Simulation summary

[r²SCAN] Y2Cr4Al3C3 [C2/c]: stiffness coefficient c46 = 0.2 GPa
[r²SCAN] Ti3Mn2Al [P4/mmm]: stiffness coefficient c11 = 312 GPa, stiffness coefficient c12 = 82.8 GPa, stiffness coefficient c13 = 104 GPa, stiffness coefficient c33 = 241 GPa, stiffness coefficient c44 = 63.8 GPa, stiffness coefficient c66 = 83.6 GPa
[r²SCAN] Mn2TiGe [Fm-3m]: stiffness coefficient c11 = 128 GPa, stiffness coefficient c12 = 78.5 GPa, stiffness coefficient c44 = 87.8 GPa
[r²SCAN] RhPtZnGa [Pmmm]: stiffness coefficient c11 = 241 GPa, stiffness coefficient c12 = 179 GPa, stiffness coefficient c13 = 175 GPa, stiffness coefficient c22 = 304 GPa, stiffness coefficient c23 = 140 GPa, stiffness coefficient c33 = 293 GPa